When the reaction Al* + 3 F* + 3 SiI4(g) → Al vacancy + AlI3(g) + 3 SiFI3(g) at a top Al atom (originally bonded to 3 F and 3 O) on α-Al₂O₃(0001) slab with a fluorinated surface holding 10.2 F per nm² (in a rebuilt form of the surface, 1.37 nm² cell) is calculated with r2SCAN+rVV10 (remark: this method missed its lab check on which materials etch; the starting site has a lower form; the surface has many rebuilt forms, and lower ones may exist), the total reaction energy per atom removed is 3.97 eV.

We ran rev-vdW-DF2//r2SCAN+rVV10 on the reaction Zr* + 4 F* + CH4(g) → Zr vacancy + ZrF3(CH3)(g) + HF(g) at a top Zr atom (originally bonded to 6 F) on ZrF₄ (β polymorph), (100) surface (1.54 nm² cell) (remark: r2SCAN+rVV10 missed its lab check on which materials etch) and found that its total reaction energy per atom removed is 4.90 eV.

When the reaction Hf* + 4 F* + 3 HCl(g) → Hf vacancy + HfFCl3(g) + 3 HF(g) at a top Hf atom (originally bonded to 6 F) on HfF4(100) (1.52 nm² cell) is calculated with RPBE//r2SCAN+rVV10 (remark: r2SCAN+rVV10 missed its lab check on which materials etch), the total reaction energy per atom removed is 1.47 eV.

When the reaction Al* + 3 F* + 3 H2(g) → Al vacancy + AlH3(g) + 3 HF(g) at a top Al atom (originally bonded to 5 F) on α-AlF₃(112̄0) slab (1.39 nm² cell) is calculated with ωB97M-V//r2SCAN+rVV10 (remark: r2SCAN+rVV10 missed its lab check on which materials etch), the total reaction energy per atom removed is 9.11 eV.

We ran r2SCAN+rVV10 on the reaction Hf* + 4 Cl* + N2H4(g) → Hf vacancy + HfCl4(N2H4)(g) at a top Hf atom (originally bonded to 4 O and 3 Cl) on HfO₂(1̄11) (monoclinic, chlorinated surface, 9.2 Cl/nm²) (1.31 nm² cell) (remark: not checked against measurements; includes the strain of a crowded layer; may include a rearrangement of the surface) and found that its total reaction energy per atom removed is 0.36 eV.

When the etch reaction LaF3(s) + pyridine(g) → LaF3(py)(g) (py = pyridine) of bulk crystalline LaF₃ (P-3c1) is calculated with ωB97M-V//r2SCAN+rVV10 (remark: only r2SCAN+rVV10 has a lab check's verdict), the total reaction energy per atom removed is 3.63 eV.